Simulation summary

Crystal; System; Method; Remark; log10[r_uptake(bare Ge)/r_uptake(SiO2)] at 400 °C
bare (100) face of germanium (asymmetric dimers, p(2×2) periodicity) versus noncrystalline SiO2 carrying 4.1 OH groups per square nanometre; initial uptake of Ge2H6 with no inhibitor, precursor at 10 Pa; transition-state theory on rev-vdW-DF2//r2SCAN+rVV10 (no better than guessing on published processes); "this method missed its lab check on sticking probabilities; first steps on ideal surfaces, not a film's selectivity; one patch of a glass that a learned potential made; the slab has a lower form; this approach missed its lab check on selectivity; uptake on bare Ge is rough"; 7.8